First-principles data

Compound	Symmetry	Functional	Remark	Highest zone-center phonon frequency [cm⁻¹]
rock-salt tin monophosphide	Fm-3m, no. 225	PBEsol	without LO-TO splitting	138